[WC] MgAg3, (0001) slab, about 7 Å thick, with Cd for the outermost Ag (remark: doubtful): work function Φ = 4.13 eV
[r²SCAN] HfIrRhSn (I-4m2, no. 119), neutral missing Hf atom (v_Hf), 32-atom cell (remark: doubtful): DOS within ~0.4 eV of EF = 0.305 states/eV per atom
[PBEsol+DMFT] SrBi2O4 (C2/m, no. 12), Pd dopant on a Bi site (Pd_Bi) (site 2 of 2), 25% Pd: largest lasting magnetic moment of any d shell in the paramagnetic regime = 0.393 μB, max. instantaneous d moment = 1.046 μB
[HSE] Fr3CsCuBr3 (Amm2, no. 38): reciprocal of the direction-averaged inverse hole effective mass = 1.902 mₑ, mixing energy relative to Fr4CuBr3 and Cs4CuBr3 in the Cmmm structure = 0.757 meV/atom
[HSE] W2STe3 (P-3m1): computed largest energy gap near the Fermi level = 0.451 eV, computed E_LUMO − E_HOMO = 0.451 eV
[HISS] Zr2TiSnTe8 (P2/m), sheet, 1 layer: computed energy band gap = 0.00 eV
[WC] Ag2ClBr (Fmm2), (010) surface, 17.7 Å film: IP = 5.97 eV
[MACE-MPA-0 (machine-learned potential)] TaMoReS6, neutral missing S atom (v_S) (next to 1 Re and 2 Ta) in a sheet, 27-atom cell, from the pure elements: formation enthalpy = 1.61 eV
[r²SCAN+D3(BJ)-ATM] RbNaCuP (P21/m, no. 11), neutral Cu-on-Na antisite (Cu_Na), 32-atom cell, from the pure elements (remark: doubtful: it includes the strain energy of another functional's geometry): formation enthalpy = 1.20 eV
[MS-B86bl] Mg2ZnGa9 (P4/mmm), Sn substituting for Ga (site 3 of 4), 1 in 18: DOS within ~0.4 eV of EF = 0.345 states/eV per atom
[PET-OMat-S (machine-learned potential)] AsP3 (R3, no. 146): polycrystalline shear modulus in the Voigt-Reuss-Hill approximation = 25.40 GPa, VRH Young's modulus = 62.22 GPa, second-order elastic constant C11 = 65.41 GPa, second-order elastic constant C12 = 17.91 GPa, second-order elastic constant C13 = 26.02 GPa, second-order elastic constant C33 = 69.27 GPa
[HSE] BaGaAl (P4/nmm) (remark: doubtful: it includes the strain energy of another functional's geometry): ΔEf = -0.44 eV/atom
[HSE12s+SOC] FeC6Sn2N6 (P-3, no. 147), 2D slab, 1 layer (remark: doubtful: the result may have an error that comes from the set-up or the analysis): electron band mass = 5.93 mₑ
[r²SCAN] Na3BrI2(001) slab (Immm, no. 71), 13.3 Å film: EA = 2.16 eV
[r²SCAN] Pt5Cu7(010) slab (C2/m, no. 12), 4.0 Å film: E_surf = 1.85 J/m²
[PET-OMat-S (machine-learned potential)] Zr4Co3NiSi4 (Pm, no. 6): bulk modulus K = 157 GPa